{"compound": "Ba2VInAl2S8", "space_group": "P-42m", "method": "GGA-PBEsol", "remark": "without LO-TO splitting", "maximum zone-center phonon frequency (no LO-TO splitting) [cm-1]": 461}
{"compound": "tetragonal RuMoV6", "space_group": "#123", "method": "SevenNet-0 (machine-learned potential)", "remark": "without LO-TO splitting", "maximum zone-center phonon frequency (no LO-TO splitting) [cm-1]": 242}